Computed values

TlHoTe2 (R-3m) / PBE / density: 7.42 g/cm³ / energy above competing phases: -54 meV/atom; vs lab value: density = 7.48 g/cm³ (α-NaFeO2 type, X-ray density)
Cs2TlI3 (P-3m1) / PBE / density: 4.28 g/cm³ / energy above competing phases: 9 meV/atom / cohesive energy: 2.50 eV/atom
NaRh2O3(OH) (P21/m) / r2SCAN / density: 6.10 g/cm³ / energy above competing phases: 25 meV/atom / cohesive energy: 4.37 eV/atom
CsK (Cmcm) / PBE / density: 1.50 g/cm³ / energy above competing phases: 14 meV/atom / cohesive energy: 0.78 eV/atom / states at Fermi level: 1.02 per eV per atom
K2Mn2(SO4)3 (P213) / r2SCAN+U+rVV10 / density: 3.11 g/cm³ / energy above competing phases: 6 meV/atom; vs lab value: density = 3.02 g/cm³ (manganolangbeinite)
CdPo (F-43m) / r2SCAN / density: 6.93 g/cm³ / energy above competing phases: -220 meV/atom / cohesive energy: 1.99 eV/atom / states at Fermi level: 0.00 per eV per atom; vs lab value: density = 7.2 g/cm³ (sphalerite)
NaCuTe (P-43m) / r2SCAN / density: 3.61 g/cm³ / cohesive energy: 2.79 eV/atom
Fr2CsScCl6 (P21/c) / r2SCAN+rVV10 / density: 3.86 g/cm³
Rh2Ir2Be3B (Cmmm) / PBE / density: 12.29 g/cm³ / energy above competing phases: 34 meV/atom / cohesive energy: 5.94 eV/atom / states at Fermi level: 0.50 per eV per atom
lithium azide (LiN3) (C2/m) / PBE / density: 1.78 g/cm³ / cohesive energy: 4.47 eV/atom; vs lab value: density = 1.83 g/cm³ (298 K)
BiCd2O2(AsO4) (Cmc2_1) / r2SCAN / density: 7.09 g/cm³ / energy above competing phases: -33 meV/atom / cohesive energy: 3.84 eV/atom
TiSbTe2 (P-3m1) / r2SCAN+D4 / density: 6.03 g/cm³ / states at Fermi level: 0.41 per eV per atom
KAu2As (I41/amd) / r2SCAN+rVV10 / density: 6.78 g/cm³ / cohesive energy: 3.15 eV/atom / states at Fermi level: 0.066 per eV per atom
CuIn5Te8 (P-42m) / r2SCAN+rVV10 / density: 5.76 g/cm³ / energy above competing phases: 7 meV/atom / cohesive energy: 3.07 eV/atom
MnCoSi (P-62m) / r2SCAN / density: 6.56 g/cm³ / cohesive energy: 4.65 eV/atom / states at Fermi level: 0.484 per eV per atom
Na2Hf2As2O (I4/mmm) / r2SCAN / density: 6.67 g/cm³ / energy above competing phases: 97 meV/atom / cohesive energy: 4.74 eV/atom / states at Fermi level: 0.36 per eV per atom
KFeMo2O8 (P-3m1) / r2SCAN+U / density: 3.48 g/cm³ / energy above competing phases: -11 meV/atom; vs lab value: KFeMo2O8 (P-3c1): density = 3.36 g/cm³ (directly measured density)
RbCrF4 (P4/mbm) / r2SCAN / density: 3.98 g/cm³ / cohesive energy: 4.44 eV/atom
LiSrN2 (Pnma) / r2SCAN / density: 3.67 g/cm³ / energy above competing phases: 153 meV/atom / cohesive energy: 3.68 eV/atom / states at Fermi level: 0.28 per eV per atom
Nb2VAlB8 (P6/mmm) / r2SCAN / density: 5.57 g/cm³ / cohesive energy: 6.46 eV/atom / states at Fermi level: 0.28 per eV per atom
CaFe2O4-type NaCr2O4 / r2SCAN / density: 4.67 g/cm³ / energy above competing phases: 1 meV/atom / cohesive energy: 5.06 eV/atom / states at Fermi level: 0.25 per eV per atom
MgCo4Sn (F-43m) / PBEsol / density: 8.06 g/cm³ / states at Fermi level: 1.58 per eV per atom
KAl(SO4)2 (P-3m1) / r2SCAN / density: 2.64 g/cm³ / energy above competing phases: 37 meV/atom / cohesive energy: 4.78 eV/atom; vs lab value: KAl(SO4)2 (P321): density = 2.75 g/cm³
Nb5C4S (R-3m) / PBE / density: 6.74 g/cm³ / energy above competing phases: 58 meV/atom / cohesive energy: 7.57 eV/atom / states at Fermi level: 0.49 per eV per atom